Compound; Space group; Method; Result
NiAs-type AlAs; -; DFT (r2SCAN); "interband ε2 (0.5 eV) 3.6; interband ε2 (0.75 eV) 2.2; interband ε2 (1 eV) 1.4; interband ε2 (1.25 eV) 1.8; interband ε2 (1.5 eV) 5.7; interband ε2 (2 eV) 26"
Cs3Cu2HgCl9; P-3m1, no. 164; r2SCAN+rVV10; states at Fermi level with spin-orbit coupling 0.13 per eV per atom
Rb2LiCoH6; P-3m1, no. 164; DFT (r2SCAN); "electron mass (in the ab plane) 2.0 m_e; electron mass (along c) 1.1 m_e"
WMo14Cr; P4/mmm, no. 123; DFT (r2SCAN); net moment 0.04 μB per atom
Mn(OH)Cl; Pnma, no. 62; r2SCAN+U+rVV10; "gap slope with pressure 48.8 meV/GPa; computed gap slope with log volume -1.86 eV; computed least direct gap slope with log volume -2.04 eV; log moment slope with log volume 0.04; hydrostatic bulk modulus 38.0 GPa"
Ni7P3; R-3; DFT (r2SCAN); "interband ε2 (0.5 eV) 76; interband ε2 (0.75 eV) 52; interband ε2 (1 eV) 35; interband ε2 (1.25 eV) 29; interband ε2 (1.5 eV) 26; interband ε2 (2 eV) 15"
LaPdF6; Fm-3m; DFT (r2SCAN); volume 20.4 Å³ per atom
Ni3AuN; Pm-3m, no. 221; DFT (r2SCAN); states at Fermi level with spin-orbit coupling 0.88 per eV per atom